Calculated properties

- In-substituted m-phase ZrO2 (P21/c) with an In cation fraction of 6.25% and a compensating O-vacancy fraction of 1.56%, film constrained in plane to the (111) net of the polar phase, biaxially strained by +2%, own lowest-energy orientation, alloy modeled by one Zr30In2O63 SQS: r2SCAN+rVV10 average Bader charge of In 1.99 e, average Bader charge of Zr 2.68 e, average Bader charge of O -1.34 e